With r2SCAN+rVV10, we obtain for YThTe4I (Amm2) a ρ of 6.58 g/cm^3, a decomposition energy (negative if stable) of 80 meV atom⁻¹, a cohesive energy of 4.45 eV atom⁻¹ and a DOS at E_F of 0.21 per eV per atom.

Calculations on monoclinic Si17N21 (C2/m) with r2SCAN yield a ρ of 3.08 g/cm^3, a decomposition energy (negative if stable) of 53 meV atom⁻¹ and a cohesive energy of 5.92 eV atom⁻¹.

With HSE06, we obtain for K2HgTiO4 (Amm2) a computed energy gap of 2.33 eV.

With r2SCAN+rVV10, from the Fermi surface, we obtain for trigonal Hf4In3C2Cl2 (P-3m1) an average Drude plasma frequency of 3.57 eV.